Calculated properties

Calculations on Heusler Pd2MnAl (Fm-3m, No. 225) with r²SCAN yield a volume of 14.5 Å³ per atom.